formula, symmetry, system, functional, "E_form (mid-gap Fermi level, growth conditions favoring the defect) [eV]"
Al4C2SeS, "I-4, No. 82", Zn_Al, "the study of a defect (r²SCAN, against HSE06's band edges)", 2.05